Calculated properties

When NiMg4O5 (space group C2/m) is calculated with HISS, the largest spin moment on one atom is 1.758 μB.
When CrAsSe (space group Pca21) is calculated with AM05, the largest spin moment on one atom is 2.971 μB.
We ran DFT-r2SCAN on a (110) film of Sc2CoGa (about 9 Å thick, with Ru for the outermost Ga) (remark: doubtful) and found that its largest spin moment on one atom is 1.441 μB.
We ran HISS on a (001) film of FeCoNi (about 11 Å thick (on the ordered crystal's own axes)) and found that its largest spin moment on one atom is 3.288 μB.
We ran DFT-PBEsol on the (110) facet of Ga5CoRh4 (space group P4/mmm) (d_slab = 6.3 Å) (remark: doubtful) and found that its largest spin moment on one atom is 0.294 μB.
We ran DFT-r2SCAN on the (110) facet of RuTl2Cl2Br4 (space group C2/m) (d_slab = 5.7 Å) and found that its largest spin moment on one atom is 1.420 μB.
When Sn substituting for V in Sr3V2O8 (space group R-3m) (12.5% Sn) is calculated with TASK (remark: doubtful: the cell's symmetry or starting geometry may have kept it from a lower structure), the largest spin moment on one atom is 0.306 μB.
We ran DFT-r2SCAN on the In_Mg defect in MnMgRb2F6 (space group Fm-3m) (substitution level 1/4) and found that its largest spin moment on one atom is 4.464 μB.